First-principles data

| Crystal | Case | Theory | Remark | Adsorbate net charge from Bader charge analysis [e] | ΔΦ$_{ads}$ [eV] | Wavenumber of the stiffest harmonic adsorbate mode [cm-1] |
|---|---|---|---|---|---|---|
| IrCl(CO)3 adsorbed on Ir(111) precovered with 3.9 C2H5 per nm² | 1.03 nm² cell | rev-vdW-DF2 | the layer rearranges into a higher form than its reference, and a lower one may exist; an adsorbed state may be short-lived; it may split as it lands | -0.65 | 0.60 | 1991 |
| CH3-precovered Rh(211) (7.9 CH3 per nm²) with adsorbed RhCl(PF3)2 | surface cell area 1.78 nm² | rev-vdW-DF2 | the layer rearranges into a higher form than its reference, and a lower one may exist; a pose with a barely broken bond is lower; an adsorbed state may be short-lived; the search may have missed a lower arrangement of the layer | -0.42 | 0.25 | 817 |